Computed values

compound  symmetry  case  method  remark  conduction-band effective mass [m_e]
BiSbSeTe2  Pm  isolated sheet, 2 layers  LDA  -  0.10
lithium tantalate  C2/m  -  GGA-PBE  -  1.28
brucite-type H2NiO2  -  isolated sheet, 1 layer  rev-vdW-DF2  -  0.72
MgZnSn2O6  R3  -  RPBE  -  0.23
Cd3SSe2  Cmc21  -  GLLB-SC  -  0.12
NaBiZrTiO6  Cm  -  revPBE  doubtful  2.64
Al3In5O12  P1  -  GGA-PBEsol  -  0.20
AsSbI6  R3  isolated sheet, 1 layer  PBE+D3(BJ)  -  0.36
Cs2SnGeCl6  P4/mmm  -  PBE+D3  -  0.21
Cu2GaAlO4  P-3m1  -  GGA-PBE  -  0.55
HfZr2TiO8  I-4  -  GLLB-SC  -  3.36
Sc5InN6  C2/m  -  GGA-PBEsol  -  0.25
Mg2CdZnS2O2  Pm  -  GGA-PBEsol  -  0.21
lithium sodium carbonate  C2/m  -  r²SCAN  -  0.68
trigonal antimony triiodide  -  -  GLLB-SC  -  0.54
Y5InN6  C2/m  -  LDA  -  0.27
InGaAl2Sb4  Pm  -  r²SCAN  -  0.07
molybdenum(VI) oxide-II  P21/m  isolated sheet, 2 layers  GGA-PBEsol  -  0.59
K4Se5S  Cm  -  GGA-PBEsol  -  0.46
ZnCdC2O6  R-3  -  mBJ  -  0.81
Sn2PtSSe5  Cm  sheet, 1 layer  r2SCAN+D3(BJ)  doubtful  0.66
In2Ga2P2SbAs  Pm  -  r2SCAN+D3(BJ)  -  0.07
Cd4TeSe2S  P-42m  -  r²SCAN  -  0.10
BaSrSnTiO6  Pmm2  -  RPBE  -  0.55
Mg3ZnO4  Cmmm  -  BLYP+D3  -  0.31
Cu3In2AlO6  C2/m  -  GGA-PBE  -  0.51
Y3AlO6  R3  -  GGA-PBE  -  0.58
scandium niobate  I-4m2  -  mBJ  doubtful  0.62
Ge2SSe  Pmc21  isolated sheet, 3 layers  rVV10  doubtful  0.35
SnSi2Ge3  Cmc21  -  r²SCAN  -  0.13
PbSnSTe  R3m  -  GGA-PBE  doubtful: the gap is so narrow that the bands may be inverted  0.12
Sr2HfSnO6  I4/m  -  GGA-PBEsol  -  0.38